Simulation summary

Formula & Space group & System & Theory & Result \\
\hline
Ag5CuGaSn & Pmm2 & -0.75% uniaxial strain along [100] & DFT (PBE) & density of electronic states g(E) within roughly 0.2 eV on either side of the Fermi level 0.268 states/eV per atom; energy relative to the unstrained structure 0.317 meV per atom; uniaxial stress (+ tensile, − compressive) -0.640 GPa \\
YSc$_2$AlN$_4$ & #5 & - & GLLB-SC & calculated bandgap 1.7 eV \\
Re$_2$S$_3$Se & #156 & - & r2SCAN meta-GGA & density of electronic states g(E) within roughly 0.2 eV on either side of the Fermi level 0.751 states/eV per atom \\
YIn3N4 & Pm-3m & - & WC & Hill shear modulus 103.7 GPa; VRH Young's modulus 256.9 GPa; elastic constant C$_{11}$ 286.4 GPa; elastic constant C$_{12}$ 102.9 GPa; elastic constant C$_{44}$ 112.5 GPa \\
GaB$_5$N$_3$P$_3$ & #38 & at p = 1.5 GPa & PBE+D3(BJ) & density of electronic states g(E) within roughly 0.4 eV on either side of the Fermi level 0.028 states/eV per atom \\
GeSi$_2$O$_6$ & #21 & - & DFT (PBEsol) & a-axis length 5.140 Å; b-axis length 9.043 Å; lattice constant c 5.664 Å; ρ 2.836 g/cm3; mean nearest-neighbour distance 1.629 Å \\
MgZnO$_2$ & #6 & - & DFT (PBEsol) & average volume per atom 12 Å^3/atom \\
BeZnSnGeP4 & I-4 & +0.75% shear strain between [001] and [110] & r2SCAN meta-GGA & calculated minimum direct band gap 1.481 eV \\